Computed values

formula, system, theory, remark, result
α-cristobalite SiO2(101) with 4.9 Cl per nm², "etch step (*O)3SiCl + HF(g) → (*O)3SiF + HCl(g) (HF replacing Cl), 1.63 nm² cell", r²SCAN+rVV10, -, Si-F distance at the transition state (a bond that the reaction forms) 1.88 Å; Cl-H distance at the transition state (a bond that the reaction forms) 1.61 Å; F-H distance at the transition state (a bond that the reaction breaks) 1.09 Å; Si-Cl distance at the transition state (a bond that the reaction breaks) 2.34 Å; lower bound on the transition state's imaginary frequency 339 cm-1
"Si(111), with one H on each top Si atom", "etch step (*Si)SiHF2 → *SiF + SiHF(g) (SiHF leaving), 1.15 nm² cell", r²SCAN+rVV10, the saddle covers only part of the step; the saddle may be that of another motion, Si-F distance at the transition state (a bond that the reaction forms) 1.69 Å; Si-F distance at the transition state (a bond that the reaction breaks) 2.07 Å; Si-Si distance at the transition state (a bond that the reaction breaks) 3.34 Å; lower bound on the transition state's imaginary frequency 35 cm-1
(0001) surface of β-Si₃N₄ with 6.0 NH₂ nm⁻² and 6.0 NH nm⁻², "etch step (*N)2SiF2 + HF(g) → (*N)SiF3 + *NH (HF breaking the Si-N back bond; once the site has reacted with 1 HF; the site also has a dative bond to *NH2), 1.50 nm² surface cell", r²SCAN+rVV10, -, Si-F distance at the transition state (a bond that the reaction forms) 2.41 Å; N-H distance at the transition state (a bond that the reaction forms) 1.36 Å; F-H distance at the transition state (a bond that the reaction breaks) 1.12 Å; Si-N distance at the transition state (a bond that the reaction breaks) 1.98 Å; lower bound on the transition state's imaginary frequency 493 cm-1